Calculated properties

[r2SCAN] hexagonal ordered LaCuGe0.5Sn0.5 in P-6m2: lattice constant a = 4.437 Å, lattice constant c = 8.322 Å